Compound, Symmetry, Case, Functional, Remark, Result
"defective WZ Ga0.75Sc0.25N ([V_cation] = 4.17% of cation sites, [V_N] = 4.17% of N sites, mutually compensating)", -, "fully relaxed, single Ga34Sc12N46 SQS", r2SCAN+rVV10, not checked against measurements, electromechanical coupling kt² 2.2 %
CrB-type NiB, -, -, TASK, not checked against measurements, ballistic conductance per area (across the (001) plane) 0.859 ×10¹⁵ S/m²; ballistic conductance per area (across the (100) plane) 0.596 ×10¹⁵ S/m²; ballistic conductance per area (across the (010) plane) 0.724 ×10¹⁵ S/m²; ballistic conductance per area (across the (110) plane) 0.619 ×10¹⁵ S/m²; ballistic conductance per area (across the (101) plane) 0.694 ×10¹⁵ S/m²; ballistic conductance per area (across the (011) plane) 0.809 ×10¹⁵ S/m²
MgCl2 (10-14) surface, -, "ligand transfer Cl* + H(Me2amd) → Me2amd* + HCl (Me2amd = N,N'-dimethylacetamidinate), which hands Me2amd to a top Mg atom (originally bonded to 5 Cl), 1.56 nm² slab cell", rev-vdW-DF2//r2SCAN+rVV10, not checked against measurements; the product has a lower form, reaction energy (from the separated reactants to the separated products) 0.96 eV; desorption energy of the gaseous product 0.52 eV
gaseous ReOCl3, -, name: trichlorooxorhenium, ωB97M-V//ωB97X-D3(BJ), not checked against measurements, vertical ionization energy 9.25 eV; adiabatic ionization energy 9.02 eV; vertical electron affinity 2.51 eV; adiabatic electron affinity 2.80 eV; anion vertical detachment energy 3.11 eV
amorphous InGaZnO4 of low density (5.24 g/cm³), -, "O atom (bonded to 3 Ga at 1.82 to 1.90 Å), defect-free, quenched sample 6", LAK on r2SCAN geometries, such values missed their lab check; a learned potential made the glass, quadrupole coupling C_Q of ¹⁷O 5.01 MHz
"Pd–Xe pair (neutral atoms, isolated)", -, "lowest-lying state found, classical elastic scattering, repulsive part of the interaction, vs. relative kinetic energy", scalar-relativistic MP2, not checked against measurements, momentum-transfer cross section (at 100 eV) 5.36 Å²
amorphous Si3N4 with 4.3×10¹⁴ cm⁻² NH2 and 4.3×10¹⁴ cm⁻² NH, -, "PH3 adsorbed, in-plane cell area 1.16 nm²", transition-state theory on ωB97M-V//r2SCAN+rVV10, not checked against measurements; one patch of a glass that a learned potential made; the slab has a lower form, Arrhenius activation energy of molecular desorption (250 °C) 0.25 eV; log10 of the rate constant of molecular desorption in s⁻¹ (150 °C) 11.9; log10 of the rate constant of molecular desorption in s⁻¹ (250 °C) 12.5; log10 of the rate constant of molecular desorption in s⁻¹ (350 °C) 12.9; log10 of the rate constant of molecular desorption in s⁻¹ (450 °C) 13.1
"amorphous multicomponent oxide with In, Ga and Zn cations in a mole ratio of 1:3:2", -, hydroxyl's O at an O vacancy holding two H (charge +2), r2SCAN ΔSCF, a learned potential made the glass; some sites include a lasting rearrangement of the glass, scatter (1σ) of the core-level O 1s binding-energy shift (over 6 sites) 0.54 eV
tetragonal (P42/nmc) ZrO2 with Ti on 6.25% of the cation sites, -, "clamped to the polar phase's (111) plane at +2% biaxial strain, in its own lowest orientation, one quasi-random Zr30Ti2O64 cell", r2SCAN+rVV10, -, mean Bader charge of Ti 2.35 e; mean Bader charge of Zr 2.69 e; mean Bader charge of O -1.34 e
monoclinic HfZrO4, Pc, "Mg on the Hf site, polar orthorhombic, layer-by-layer Hf/Zr ordering on (001), defect charge -2", DFT (r2SCAN), such values missed their lab check, "initial-state O 1s binding-energy shift from the perfect crystal (mean over 2 atoms 2.1 Å from the defect's centre, the lower in value of 2 sorts there) -0.72 eV; initial-state O 1s binding-energy shift from the perfect crystal (one atom 2.1 Å from the defect's centre, the higher in value of 2 sorts there) -0.66 eV; initial-state O 1s binding-energy shift from the perfect crystal (mean over 2 atoms 2.2 Å from the defect's centre) -0.63 eV; initial-state O 1s binding-energy shift from the perfect crystal (one atom 2.3 Å from the defect's centre) -0.78 eV; initial-state O 1s binding-energy shift from the perfect crystal (one atom 2.5 Å from the defect's centre) -0.66 eV; initial-state O 1s binding-energy shift from the perfect crystal (one atom 3.2 Å from the defect's centre) -0.27 eV"
Si vacancy defect near the (001) Si/Si4O5N2 interface, -, "site coordinated to 4 Si in the Si layer, 1.8 Å from interface 2, Fermi level at the top of the Si valence band, with respect to elemental Si", HISS, one site in one model; includes a wider rearrangement of the stack; not converged with the cell's size; not checked against measurements, formation energy (charge +1) 3.61 eV; formation energy (charge -1) 4.76 eV; formation energy (charge -2) 6.38 eV
wurtzite Al0.67Sc0.33N alloyed with B at 16.7% of the cation sites, -, "(0001) film, εxx = εyy = -2%, single SQS cell (Al24Sc16B8N48)", r2SCAN+rVV10, -, mean Born effective charge of Al (perpendicular to c) 2.63 e; mean Born effective charge of Al (along c) 2.76 e; mean Born effective charge of Sc (perpendicular to c) 3.21 e; mean Born effective charge of Sc (along c) 3.32 e; mean Born effective charge of B (perpendicular to c) 2.52 e; mean Born effective charge of B (along c) 2.17 e